Computed values

[B3PW91] In2AgSbTe2 [I-4m2, #119]: computed energy gap = 0.70 eV
[HSE06] AgBa2O4(001) [I4/mmm, #139], 6.4 Å slab: computed energy gap = 0.00 eV
[HSE06] AgPd5, (010) surface slab, film thickness ~12 Å: computed energy gap = 0.00 eV
[HSE06] CdMgSSe(100) [Pmn21, #31], 4.2 Å slab: computed energy gap = 3.67 eV
[HSE06] Ag2La4O(001) [I4/mmm, #139], 15.1 Å slab: computed energy gap = 0.00 eV
[HSE06] RuMoNb3 [Cmcm, #63]: computed energy gap = 0.00 eV
[optB88-vdW] SnGeSc4Te8 [C222, #21]: computed energy gap = 0.29 eV
[rev-vdW-DF2] Al4Te4BrClI2 [P1, #1]: computed energy gap = 1.69 eV